Computed values

formula & symmetry & functional & −ΔE$_{rxn}$ for O$_2$ uptake [eV per molecule] & first-step gravimetric O$_2$ capacity [%] \\
\hline
MgZrN2 & I41/amd & r2SCAN meta-GGA & 7.45 & 11.1 \\
MgTiN2 & R-3m & r2SCAN meta-GGA & 7.33 & 16.0 \\